Calculated properties

compound  symmetry  measured  functional  result
NdCoB5O10  P21/c  -  r2SCAN+U  net magnetic moment excluding 4f moments 3 μB per formula unit; magnetization excluding 4f moments 0.22 T
SrLaZn3  No. 63  -  DFT (r2SCAN)  Vzz(Sr) 0.65 ×10²¹ V/m²; Sr quadrupolar coupling constant CQ (absolute value) 4.81 MHz; highest ν_NQR(Sr) 0.784 MHz
YSiTe3  No. 162  -  r2SCAN+rVV10  modulus of rigidity 14.6 GPa; elastic modulus 36.0 GPa; Poisson coefficient 0.24; density 5.00 g/cm3; inverse volume compressibility 20.2 GPa; universal anisotropic index 2.1
RbCaBr2F  P4/mmm  -  DFT (r2SCAN)  bandgap (r2SCAN, SOC not included) 5.35 eV
Y2Fe15Co2  No. 166  -  DFT (r2SCAN)  heat of formation 0.00 eV per atom
Nb3MoMn2  No. 123  -  DFT (r2SCAN)  resistivity × MFP, worst axis 58.4 ×10⁻¹⁶ Ω m²
CsK2Sr2Cl7  No. 12  -  r2SCAN+rVV10  m*_DOS (electrons) 0.47 m_e; Nc at 300 K 8.2e+18 cm⁻³; energy separation to the next conduction band 0.63 eV; hole effective mass mh* 9.0 m_e; hole DOS effective mass 5.8 m_e; Nv at 300 K 3.5e+20 cm⁻³
UWB4  No. 65  -  DFT (r2SCAN)  average Bader volume per U atom 17.1 Å^3; average Bader volume per W atom 13.2 Å^3; average Bader volume per B atom 8.3 Å^3
AlSeI  No. 29  -  hybrid DFT (HSE06)  theoretical band gap 3.84 eV
Ca2PdAuAl4  No. 38  -  DFT (r2SCAN)  density of states at the Fermi level with spin-orbit coupling 0.37 per eV per atom
Na3Mn2CrSe6  No. 12  -  DFT (r2SCAN)  magnetic moment 0.92 Bohr magnetons per atom
Ta5Ru6Sb  No. 71  -  DFT (r2SCAN)  theoretical band gap 0.00 eV
Mg2IrCu3  No. 166  -  DFT (r2SCAN)  heat of formation -0.21 eV per atom
Ni2CrSe6  No. 12  -  r2SCAN+rVV10  nearest-neighbour Ni–Se distance 2.36 Å; nearest-neighbour Cr–Se distance 2.49 Å
Na2Be2Si3O9  No. 62  -  DFT (r2SCAN)  VB1–VB2 splitting 0.00 eV
C9H8Cl2O  No. 14  -  hybrid DFT (HSE06)  theoretical minimum direct band gap 3.89 eV; theoretical band gap in the presence of spin-orbit coupling 3.75 eV
Na2MgSiO4  Pc  -  DFT (r2SCAN)  stiffness coefficient c44 51.1 GPa; stiffness coefficient c55 53.0 GPa; stiffness coefficient c66 28.5 GPa; stiffness coefficient c15 -0.1 GPa; stiffness coefficient c25 -1.9 GPa; stiffness coefficient c35 0.9 GPa
BaTi3Nb4O17  No. 63  -  DFT (r2SCAN)  effective mass of electrons 1.90 m_e
CuC6N2H4SCl  No. 46  -  r2SCAN+rVV10  number of electrons in occupied 1s states per H atom 0.7; hydrogen 1s band centre (filled states only, valence band top at zero) -6.79 eV; number of electrons in occupied 3p states per S atom 3.2; sulfur 3p band centre (filled states only, valence band top at zero) -5.45 eV; number of electrons in occupied 3p states per Cl atom 5.7; chlorine 3p band centre (filled states only, valence band top at zero) -2.92 eV
BaAgO2  No. 63  -  DFT (r2SCAN)  unscreened free-electron (Drude) plasma energy 3.19 eV; minimum principal-axis bare plasma energy ħω_p,min 0.24 eV; lowest plasmon energy 2.64 eV; threshold photon energy ħω_ib for interband absorption 2.94 eV; extent of the optically clear region above the plasmon energy 0.30 eV; solar energy absorption of an opaque layer 63 %
C4H14N2O10Te2V2  P-1  -  r2SCAN+U+rVV10  average Bader charge of N -1.16 e; average Bader charge of H 0.24 e; average Bader charge of V 2.27 e; average Bader charge of C 0.17 e; average Bader charge of O -1.11 e; average Bader charge of Te 2.45 e
ScHfCu2  No. 123  -  DFT (r2SCAN)  volume per atom 16.9 Å³ per atom
CaNi6P4  No. 187  -  DFT (r2SCAN)  volume per atom 12.2 Å³ per atom
ordered La4As2.5P0.5  No. 82  -  r2SCAN+rVV10  bulk modulus 69 GPa
La8Zn2Ge  No. 12  -  DFT (r2SCAN)  ωp 2.16 eV; r.m.s. Fermi speed 2.38 ×10⁵ m/s; ρ·λ 27.8 ×10⁻¹⁶ Ω m²; minimum plasma energy ħω_p 1.85 eV; maximum plasma energy ħω_p 2.51 eV; ρλ product along the best axis 23.1 ×10⁻¹⁶ Ω m²
Li4SrYb2P4  No. 71  -  DFT (r2SCAN)  average Bader volume per Li atom 3.5 Å^3; average Bader volume per Sr atom 19.1 Å^3; average Bader volume per Yb atom 16.9 Å^3; average Bader volume per P atom 33.6 Å^3
Ca2ScMoO6  No. 14  -  r2SCAN+U shifted to the HSE06 gap  theoretical E_onset − Eg 0.62 eV; direct absorption onset at α = 10 μm⁻¹ 1.98 eV; direct absorption coefficient at 589 nm 15 per μm; theoretical maximum power conversion efficiency of a 0.5 μm thick solar cell from direct absorption 11.5 %
C15H17F2NO2  No. 4  -  r2SCAN+rVV10  electron effective mass me* along the b direction 5.4 m_e; effective electron mass in the a direction 15 m_e
Hf2Ni9Ga  No. 123  -  DFT (r2SCAN)  D(EF) 0.39 per eV per atom
stannous sulfide  No. 87  -  r2SCAN+rVV10  number of electrons in occupied 5s states per Sn atom 1.8; tin 5s band centre (filled states only, valence band top at zero) -5.64 eV; number of electrons in occupied 5p states per Sn atom 1.8; number of electrons in occupied 3p states per S atom 4.6; sulfur 3p band centre (filled states only, valence band top at zero) -3.02 eV
α-Y2Si2O7  P-1  Y2Si2O7 (phase not stated): refractive index = 1.738 (at 589 nm, middle principal value)  r2SCAN shifted to the HSE06 gap  RI (long-wavelength limit) 1.77; ε∞ 3.13; n(589 nm) 1.79; Δn(λ → ∞) 0.028; birefringence at a wavelength of 589 nm 0.029; Abbe value 63
Ba2Au3In4Sn  No. 115  -  DFT (r2SCAN)  L* value 79; CIE a* 3; CIELAB b* (+ yellow, − blue) 3; chroma C* 4